Computed values

Q: What does rSCAN give for a cadmium-on-silver substitution in In<sub>4</sub>CuAg in I422, #97 (1 out of 4) (remark: doubtful: it includes the strain energy of another functional's geometry)?
A: The substitution energy is 0.37 eV.

Task: estimate the MACE-MPA-0 (machine-learned potential) result for a chlorine-on-sulfur substitution (site 4 of 4) in ReMo<sub>3</sub>S<sub>8</sub> in Pmm2, #25 (1 out of 16) (remark: doubtful: it includes the strain energy of another functional's geometry).
Answer: substitution energy 0.68 eV